Calculated properties

## Cs2RuCl5Br [#107], Vac_Br⁰, 36-atom cell
DFT-r2SCAN results
DOS within ~0.4 eV of EF: 0.363 states/eV per atom
near-EF spin polarization: -91.27 %
net spin magnetization integrated over the cell: 6.996 Bohr magnetons
maximum local spin moment: 1.446 Bohr magnetons

## CdHg2Zn2Se5 [#44]
DFT (LDA) results
calculated electronic band gap: 0.00 eV

## TiNbCAs [#164], B_C (next to 6 Nb), 1 in 8
DFT-r2SCAN results
substitution energy E_sub: 0.07 eV

## TiSnS2Se2 [#8], P_S (site 3 of 3), 1 in 12
mBEEF results
remark: doubtful: it includes the strain energy of another functional's geometry
substitution energy E_sub: 1.23 eV

## InSiTe3, Ga substituting for In in a sheet, 1 in 6
DFT-r2SCAN results
valence band maximum below the vacuum level: 5.50 eV

## MnNi3Ga2(10-10) slab [#164], 3.5 Å film
DFT-PBEsol results
DOS within ~0.2 eV of EF: 0.682 states/eV per atom
near-EF spin polarization: -36.12 %
maximum local spin moment: 3.509 Bohr magnetons

## C14 TiCr2 [#194]
DFT-PBEsol results
DOS within ~0.4 eV of EF: 0.753 states/eV per atom

## La3ZnN(11-20) slab [#167], 10.6 Å film
DFT-HSE06 results
WF: 2.15 eV